According to DFT (r2SCAN), La<sub>3</sub>AlO<sub>6</sub> (Cmc2<sub>1</sub>, #36) has a volume per atom of 16 A^3/atom.

At the DFT (r2SCAN) level, Cs3ReN3 (C2/m) shows a volume per atom of 25 A^3/atom.